Ba2Mg2SiGe [No. 26]
functional: GGA-PBEsol
Hill shear modulus: 24.73 GPa
Young's modulus (Voigt–Reuss–Hill average): 60.91 GPa
maximum zone-centre phonon frequency ω_max of the modelled cell: 249.5 cm-1
BaMgSi–BaMgGe mixing energy (Pnma endmembers as reference): 0.21 meV atom⁻¹
ν_H: 0.232
v_L (polycrystal): 4.052 km s⁻¹